{"formula": "beta-Ga2O3", "sg": "C2/m", "case": "F incorporated on the O sublattice, threefold (two octahedral Ga neighbors) O site, charge +1, no free-carrier scattering, 1e20 defects/cm³", "xc": "r2SCAN + T-matrix and Boltzmann transport", "remark": "this method missed its lab check on dopants that give free carriers; the longest shear waves are probably too slow", "mean rate of pure mass-difference scattering of phonons by defects at 1 THz [ns⁻¹]": 0.00014}
{"formula": "beta-SiC", "case": "Sb incorporated on the Si sublattice, charge +1, no free-carrier scattering, 1e20 defects/cm³", "xc": "HSE06 (partly with r2SCAN force constants) + T-matrix and Boltzmann transport", "remark": "the same calculation in r2SCAN missed its lab check on dopants that give free carriers; from a small supercell, whose images affect the defect strongly", "mean rate of pure mass-difference scattering of phonons by defects at 2 THz [ns⁻¹]": 0.96, "mean rate of pure mass-difference scattering of phonons by defects at 3 THz [ns⁻¹]": 7.8, "mean rate of pure mass-difference scattering of phonons by defects at 4 THz [ns⁻¹]": 59, "mean rate of pure mass-difference scattering of phonons by defects at 6 THz [ns⁻¹]": 310, "mean rate of pure mass-difference scattering of phonons by defects at 8 THz [ns⁻¹]": 81, "mean rate of pure mass-difference scattering of phonons by defects at 12 THz [ns⁻¹]": 60}